With HSE06, we obtain for the PdSrTeO$_6$(11-20) surface [P312] (terminated by half a layer of O over half a layer of O and O, from the bulk band edges) an E$_{vac}$ − E$_{VBM}$ of 8.4 eV.
With r²SCAN with HSE06 band edges, we obtain for Be$_{i}$ in zinc beryllium sulfide ZnBe$_2$S$_3$ [Fdd2] a FWHM at 300 K of the luminescence from hole capture by a centre of charge +1 of 0.62 eV.
With r²SCAN with HSE06 band edges, we obtain for Sb$_{Ge}$ in hexagonal GeO$_2$ a FWHM at 300 K of the luminescence from hole capture by a centre of charge 0 of 0.72 eV.
Calculations on F$_{O}$ in strontium gallium oxide SrGa$_2$O$_4$ [P2$_1$/c] (Wyck. 4e, frac. coords [0.19, 0.72, 0.42]) with r²SCAN with HSE06 band edges yield a (+/0) thermodynamic transition level above the valence band edge of 3.75 eV and a (+/0) thermodynamic transition level below the conduction band edge of 0.78 eV.
Calculations on Tl$_2$GeSe$_3$ [P-1] with r²SCAN+rVV10 with HSE06 band edges yield a p-type pinning level above the valence band edge of -0.18 eV.
Calculations on the intermetallic Sc$_2$MgTi(101) surface [P4/mmm] (terminated by half a layer of Ti over Sc) with r2SCAN yield a displacement of surface titanium atoms away from the middle of the slab of -0.29 Å.
With r2SCAN, we obtain for the NiCu$_4$Si$_2$S$_7$(-111) surface [P1] (terminated by S over Ni, from the bulk band edges) an electron affinity of 5.6 eV.
With r²SCAN with HSE06 band edges, we obtain for Li on Sr's site in SrZnF4 [I41/a] (in the growth that favours it most) an E$_f$(q = +1, E$_F$ = E$_{VBM}$) of 1.74 eV, an E$_f$(q = 0, E$_F$ = E$_{VBM}$) of 2.63 eV and an E$_f$(q = -1, E$_F$ = E$_{VBM}$) of 3.60 eV.
Calculations on V$_{S}$ in rubidium copper titanium sulfide Rb$_2$Cu$_2$TiS$_4$ [P4$_2$/mcm] with r²SCAN with HSE06 band edges (remark: further charges may be stable) yield a number of unpaired electrons in the +1 charge state of 1 and a number of unpaired electrons in the 0 charge state of 0.00.
With HSE06, we obtain for Na$_{Zn}$–V$_{Zn}$ in zincite (ZnO) (remark: the host may rearrange around Na_Zn–v_Zn(0); shallow levels aren't counted) a highest stable charge state of 0 e.
With r²SCAN+rVV10 with HSE06 band edges, we obtain for Cs2LiScCl6 [R-3m] (remark: only lower bounds) a p-type pinning level above the valence band edge of 0.37 eV and a depth of the n-type pinning level below E$_C$ of 0.12 eV.
With r²SCAN+rVV10, we obtain for the (101) face of neodymium telluride Nd$_2$Te$_3$ [Pnma] (terminated by Te over Te and Te, from the bulk band edges) (remark: 4f levels left out) an electron affinity of 5.2 eV.
Calculations on Mg$_{Al}$–Zn$_{Al}$ in wurtzite AlN [P6$_3$mc] with HSE06 (remark: shallow levels aren't counted) yield a highest stable charge state of 1 e and a min. stable charge state of -2 e.
With DD-RSH-CAM, we obtain for Se on P's site in SrCaP2 [P-62m] (site 4h at 1/3 2/3 0.31) a (+/0) thermodynamic transition level above the valence band edge of 0.32 eV, a (+/0) thermodynamic transition level below the conduction band edge of 1.02 eV, a (0/−) thermodynamic transition level above the valence band edge of 0.61 eV and a (0/−) thermodynamic transition level below the conduction band edge of 0.73 eV.
With HSE06, we obtain for N$_{O}$ in BaSi$_2$O$_5$ [C2/c] (site (0.24, 0.44, 0.78), multiplicity 8, Wyckoff letter f) a (+/0) thermodynamic transition level above the valence band edge of 0.64 eV, a (+/0) thermodynamic transition level below the conduction band edge of 5.93 eV, a (0/−) thermodynamic transition level above the valence band edge of 2.57 eV and a (0/−) thermodynamic transition level below the conduction band edge of 4.00 eV.
Calculations on Si$_{N}$ in Sr$_3$P$_6$O$_6$N$_8$ [P-3] (Wyckoff site 6g, x = 0.03, y = 0.33, z = 0.39) with HSE06 yield a (0/−) thermodynamic transition level above the valence band edge of 3.10 eV and a (0/−) thermodynamic transition level below the conduction band edge of 2.91 eV.
With HSE06, we obtain for C$_{Si}$–P$_{Ge}$ in zinc-blende Si$_{0.5}$Ge$_{0.5}$ (ordered alloy phase) (remark: C_Si–P_Ge(+1) can rearrange into a lower defect; C_Si(0) can rearrange into a lower defect) a binding energy of the complex ((C$_{Si}$–P$_{Ge}$)$^{+}$ formed from C$_{Si}^{0}$ + P$_{Ge}^{+}$, positive if bound) of -0.49 eV.
With r²SCAN with HSE06 band edges, we obtain for Y$_{Ca}$ in gamma-Ca$_3$P$_2$O$_8$ (3a position with (x, y, z) = (0, 0, 0)) (remark: further charges may be stable) a number of unpaired electrons in the +1 charge state of 0.00 and a number of unpaired electrons in the 0 charge state of 1.
Calculations on the (001) surface of BaSi(PO4)2 [C2/m] (ending in half a plane of Ba over O) with r2SCAN yield a surface energy of 0.9 J/m^2.
With r²SCAN with HSE06 band edges, we obtain for Ti on Ta's site in M'-LuTaO4 [P2/c] a number of unpaired electrons in the +1 charge state of 0.00, a number of unpaired electrons in the 0 charge state of 1, a number of unpaired electrons in the -1 charge state of 0.00 and a number of unpaired electrons in the -2 charge state of 1.
With r2SCAN, we obtain for the (010) face of potassium sodium iridium oxide K$_2$Na$_2$IrO$_4$ [P2$_1$/c] (terminated by 2 O over 2 Na, from the bulk band edges) an electron affinity of 2.5 eV.
Calculations on V$_{Ba}$ in orthorhombic BaF$_2$ with r²SCAN with HSE06 band edges yield a number of unpaired electrons in the +1 charge state of 1, a number of unpaired electrons in the 0 charge state of 0.00, a number of unpaired electrons in the -1 charge state of 1 and a number of unpaired electrons in the -2 charge state of 0.00.
With r²SCAN with HSE06 band edges, we obtain for La$_{Sr}$ in layered perovskite TiSr$_2$O$_4$ (remark: Its formation energy is below zero at every Fermi level, so either the crystal takes up this defect in bulk, or a competing phase that would limit it isn't listed) a (+/0) thermodynamic transition level above the valence band edge of 3.52 eV and a (+/0) thermodynamic transition level below the conduction band edge of 0.00 eV.
Calculations on V$_{S}$ in indium sulfide InS [Pnnm] (in the growth environment that most promotes this defect) with r²SCAN with HSE06 band edges yield a defect formation energy at mid-gap of 1.09 eV.